{"formula": "clean Si(001)-2×1, strained by −3.0% in its plane", "case": "reaction Sb (adatom) + Si (top layer) → Sb (top layer) + Si (adatom) (incorporation of an adatom), 2.22 nm² supercell", "xc": "r²SCAN+rVV10", "remark": "not checked against measurements", "incorporation energy (negative if favourable) [eV]": -0.33}
{"formula": "clean Si(001)-2×1 with +1.5% in-plane biaxial strain", "case": "reaction Al (adatom) + Si (top layer) → Al (top layer) + Si (adatom) (incorporation of an adatom), 2.44 nm² surface cell", "xc": "HSE06-D3(BJ)//r²SCAN+rVV10", "remark": "not checked against measurements; includes a change in the dimers' buckling and spins", "incorporation energy (negative if favourable) [eV]": -0.08}